1. BaB$_{6}$ [Pm$\bar{3}$m, no. 221], (311) surface, slab thickness = 5.1 Å: hybrid DFT (HSE06) electron affinity 2.8 eV
2. CuAu-ordered CuInS$_{2}$ [P$\bar{4}$m2, no. 115], Cr incorporated on the In sublattice, 1/8 substitution: SOGGA total spin magnetic moment of the cell 2.926 μB, largest atomic spin magnetic moment 2.838 μB
3. AgAlO2 [P63/mmc]: optB86b-vdW computed largest gap near E$_{F}$ 1.576 eV, computed highest occupied to lowest unoccupied eigenvalue gap 1.576 eV; vs measured: AgAlO2 (β, cristobalite type): band gap 2.95 eV
4. TaWMo, thin (100)-oriented layer, with a thickness of about 13 Å: DFT (PBEsol) computed band-gap energy 0.0 eV
5. V$_{2}$IrTe$_{6}$ [C2/m, no. 12], (010) surface, slab thickness = 4.0 Å: hybrid DFT (HSE06) density of states within about 0.2 eV of the Fermi energy 0.290 states/eV per atom, spin polarization ratio near the Fermi energy 38.77 %, largest atomic spin magnetic moment 1.828 μB
6. orthorhombic perovskite KNbO$_{3}$, Sr incorporated on the K sublattice, 1/6 substitution: DFT (r2SCAN) substitution energy -2.3 eV
7. ordered Ta$_{0.125}$Nb$_{0.875}$ [I4/mmm, no. 139]: DFT (r2SCAN) unit cell dimension a 4.667 Å, c-axis lattice parameter 13.24 Å
8. In2CoNiSb2 [R3m], (11-20) surface, 8.7 Å film: DFT (PBEsol) electron work function 4.5 eV
9. KSnFBr2 [P21/m], neutral Br vacancy (5-fold site), 30-atom cell: r2SCAN+D3(BJ) (remark: doubtful: a label or description may not fit the structure that was computed) average outward breathing displacement of the defect's nearest neighbours -0.376 Å
10. Pd$_{7}$Cu$_{3}$ [C2/m, no. 12]: DFT (PBEsol) density of states within about 0.4 eV of the Fermi energy 1.042 states/eV per atom
11. Sr$_{2}$AuZn$_{3}$ [Fmmm, no. 69], neutral Sr vacancy (next to 4 Au and 8 Zn), 36-atom supercell: hybrid DFT (HSE06) density of states within about 0.4 eV of the Fermi energy 0.534 states/eV per atom
12. Mg$_{3}$VO$_{4}$ [P2/c, no. 13], neutral vanadium antisite on the Mg site (site 2 of 3), 32-atom supercell: GW (G0W0@r2SCAN) computed largest gap near E$_{F}$ 2.687 eV, computed highest occupied to lowest unoccupied eigenvalue gap 2.687 eV
13. Ca3FeN3 [Cmcm], (001) surface, 5.0 Å film: hybrid DFT (HSE06) largest atomic spin magnetic moment 2.439 μB
14. K$_{2}$Li$_{2}$HfSe$_{4}$ [C2/m, no. 12]: PET-MAD-S 1.6 (machine-learned potential) bulk elastic modulus 33 GPa
15. Pd2P [P31m], neutral P vacancy (site 2 of 2), 27-atom cell, P-rich: AM05 (remark: doubtful: it includes the strain energy of another functional's geometry) E$_{f}$ 0.5 eV
16. Ti$_{4}$C$_{2}$SSe [P$\bar{6}$m2, no. 187]: PET-OMat-S (machine-learned potential) bulk elastic modulus 169 GPa